First-principles data

SOGGA11 predicts that TiGe2 (I4/mmm) has an energy of formation of -0.38 eV per atom.

DFT (PBEsol) gives GaAl2P3 (Pmn2_1) (remark: without LO-TO splitting) a top optical phonon of 450 cm⁻¹.

DFT (PBEsol) gives Cs4AuLiAs2 (C2/m) (remark: doubtful) a hole mass (harmonic mean over directions) of 1.391 m_e.

PET-OMat-S (machine-learned potential) predicts that AuBiS2 (R-3m) (biaxially strained by +0.75% in the (0001) plane) (remark: without LO-TO splitting) has a top optical phonon of 372 cm⁻¹.

DFT (PBEsol) gives CaAg4Zn2 (I4/mmm) a volume of 17.8 Å³ per atom.

r2SCAN meta-GGA predicts that Zr5In3 (Cmmm) has an energy of formation of -0.33 eV per atom.

r2SCAN meta-GGA predicts that Nb2O5 (C2/m) (uniaxial [100] strain of +0.8%) has an energy relative to the unstrained cell of 0.119 meV/atom and a uniaxial stress, positive in tension of 0.268 GPa.

DFT (PBEsol) predicts that ZrTa3Al2C2 (P3m1) has a bulk modulus of 186 GPa.

r2SCAN meta-GGA gives Fe4GaZn (P-1) a volume of 12.2 Å³ per atom.

r2SCAN meta-GGA predicts that Zr2Mo (C2/m) (fixed Ti2Mo cell) has a mean distance to the nearest neighbour of 2.595 Å and a mean distance from the Zr site to its 14 nearest neighbours of 2.968 Å.

BEEF-vdW predicts that AgHg2InSe2S2 (Fmm2) has an energy of formation of -0.26 eV per atom.

r²SCAN+D3(BJ) gives HfZrS3Te (Cm) (biaxially strained by +0.75% in the (100) plane) a longest distance from S to its first shell of neighbours of 2.588 Å and a strain normal to the (100) plane of -0.350 %.

DFT (PBEsol) predicts that NbV2RuN4 (P3m1) (remark: doubtful) has a resistivity at 300 K of 135.3 μΩ cm.

r²SCAN+D3(BJ) gives SiS2 (Pna21) an energy relative to the I-42d structure of 25.97 meV/atom.

PET-OMAD-S+D3(BJ) (machine-learned potential) predicts that Sn4TiS4Se6 (P3m1) has a shear modulus (Hill average) of 24.83 GPa, a Young's modulus (Hill average) of 62.83 GPa, an elastic constant C11 of 119.1 GPa, an elastic constant C12 of 36.20 GPa, an elastic constant C13 of 23.50 GPa and an elastic constant C33 of 45.58 GPa.

r2SCAN meta-GGA gives RbAgS (P-6m2) a lattice constant a of 4.373 Å, a lattice constant c of 4.911 Å, a density of 4.602 g/cm³ and a mean distance to the nearest neighbour of 2.857 Å.

N12 predicts that V2In (I4/mmm) (-3% equibiaxial strain in (001), other strain components zero) (remark: without LO-TO splitting) has a top optical phonon of 311 cm⁻¹.

EAM (force field) predicts that CoNiAl4 (P4/mmm) has a highest zone-centre vibration of the computed cell of 357.8 cm⁻¹ and an energy of mixing from CoAl2 and NiAl2 in the Fm-3m structure of 0.279 meV/atom.

HSE06+D3 predicts that Se2S (C2) (+1% biaxial strain in the (010) plane) has a volume of 29.5 Å³ per atom.

DFT (PBEsol) predicts that MnAlH6 (R-3) has an elastic constant C13 of 22.41 GPa, an elastic constant C33 of 80.11 GPa, an elastic constant C44 of 26.66 GPa, a largest spin moment on one atom of 1.738 μB, a Poisson's ratio (Hill average) of 0.275 and a longitudinal speed of sound in a polycrystal of 4.779 km/s.

DFT (PBEsol) predicts that Cd2GeSiAsP3 (P1) has a longitudinal speed of sound in a polycrystal of 5.147 km/s, a transverse speed of sound in a polycrystal of 2.804 km/s and an elastic Debye temperature of 331.5 K.

r2SCAN meta-GGA gives A15 Nb3Pt a density of states within about 0.2 eV of the Fermi level of 1.263 states/eV per atom, a shear modulus (Hill average) of 88.40 GPa, a Young's modulus (Hill average) of 233.6 GPa, an elastic constant C11 of 398.6 GPa, an elastic constant C12 of 126.9 GPa and an elastic constant C44 of 65.84 GPa.

r2SCAN meta-GGA predicts that Cs4BaSr3Bi4 (I-42m) (+1.6% biaxial strain in the (001) plane, other dimensions held) has an energy relative to the unstrained cell of 2.433 meV/atom and a mean in-plane stress, positive in tension of 0.453 GPa.

BLYP gives MgTiIrGa (F-43m) (remark: doubtful) a mean electronic relative permittivity of 22.28 and a long-wavelength refractive index (mean over directions) of 4.720.